Within rev-vdW-DF2//r2SCAN+rVV10, H2O adsorbed on a full inhibitor layer of acetic acid (bound by AcOH → C2H3O2* + ½ H2; 7.4 per nm²) on clean W(110) surface (1.48 nm² cell) (remark: r2SCAN+rVV10 missed its lab check on layers' densities and losses) is found to have a molecular ΔE_ads (negative for binding) of -0.16 eV. Hf(NO3)4 adsorbed on a full inhibitor layer of butanethiol (bound by BuSH → C4H9S* + ½ H2; 6.1 per nm²) on bare Cu(111) (1.48 nm² cell) was studied in optB88-vdW//r2SCAN+rVV10 (remark: not checked against measurements), where its molecular ΔE_ads (negative for binding) equals -0.90 eV. Within r2SCAN+rVV10, HfI4 adsorbed on a full inhibitor layer of butylphosphonic acid (bound by BuPO3H2 + OH* → PC4H10O3* + H2O; 3.4 per nm²) on amorphous SiO2 with 4.1 OH per nm² (1.45 nm² cell) (remark: not checked against measurements; one patch of a glass that a learned potential made; the slab has a lower form) is found to have a molecular ΔE_ads (negative for binding) of -1.67 eV. Within r2SCAN+rVV10, tris(dimethylamino)silane adsorbed on amorphous Si3N4 with 4.3 NH2 and 4.3 NH per nm² (1.16 nm² cell) (remark: not checked against measurements; one patch of a glass that a learned potential made; the reference surface relaxed to a lower form; the slab has a lower form) is found to have a molecular ΔE_ads (negative for binding) of -0.80 eV. Chlorotrimethylsilane adsorbed on clean Ru(0001) surface (1.01 nm² cell) was studied in RPBE//r2SCAN+rVV10 (remark: not checked against measurements), where its molecular ΔE_ads (negative for binding) equals 0.34 eV. Within optB88-vdW//r2SCAN+rVV10, MoO2Br2 adsorbed on a full inhibitor layer of butanethiol (bound by BuSH → C4H9S* + ½ H2; 5.6 per nm²), less one molecule per cell, on bare TiN(100) (1.78 nm² cell) (remark: not checked against measurements; it binds more strongly between the inhibitors; its electronic state is in doubt; the reference layer relaxed to a lower form) is found to have a molecular ΔE_ads (negative for binding) of -0.57 eV. Within rev-vdW-DF2//r2SCAN+rVV10, HfCl4 adsorbed on a full inhibitor layer of 3-hexyne (bound by hexyne → C6H9* + ½ H2; 3.0 per nm²) on bare Pt(111) (1.67 nm² cell) (remark: not checked against measurements) is found to have a molecular ΔE_ads (negative for binding) of -0.44 eV. Within rev-vdW-DF2//r2SCAN+rVV10, MoOF4 adsorbed on a full inhibitor layer of aniline (bound by aniline + OH* → C6H6N* + H2O; 4.5 per nm²) on a-Al2O3 with an OH site density of 7.2 sites/nm² (1.11 nm² cell) (remark: not checked against measurements; one patch of a glass that a learned potential made; the slab has a lower form) is found to have a molecular ΔE_ads (negative for binding) of -0.39 eV. Tricarbonyl(trimethylenemethane)ruthenium adsorbed on a full inhibitor layer of trimethoxy(propyl)silane (bound by Si(nPr)(OMe)3 → SiC5H13O2* + CH3O*; 1.3 per nm²) on bare C54-TiSi2(001) (1.57 nm² cell) was studied in rev-vdW-DF2//r2SCAN+rVV10 (remark: not checked against measurements; the slab has a lower form), where its molecular ΔE_ads (negative for binding) equals -0.60 eV. Trimethylgallium adsorbed on a full inhibitor layer of butanethiol (bound by BuSH → C4H9S* + ½ H2; 5.9 per nm²) on clean Mo(110) surface (1.54 nm² cell) was studied in rev-vdW-DF2//r2SCAN+rVV10 (remark: not checked against measurements), where its molecular ΔE_ads (negative for binding) equals -0.35 eV. Tetrakis(dimethylamido)molybdenum adsorbed on hydroxylated monoclinic ZrO2 (-111) surface with a bridging OH density of 4.5 nm⁻² (1.33 nm² cell) was studied in HSE06-D3(BJ)//r2SCAN+rVV10 (remark: not checked against measurements; includes a rearrangement of the surface), where its molecular ΔE_ads (negative for binding) equals -1.82 eV. Tetrakis(ethylmethylamido)hafnium adsorbed on AlN(0001) with 0.75 ML NH2 + 0.25 ML NH3 on the surface Al atoms (1.00 nm² cell) was studied in r2SCAN+rVV10 (remark: not checked against measurements; crowded by its periodic images; the polar slab has an unscreened field), where its molecular ΔE_ads (negative for binding) equals -0.99 eV.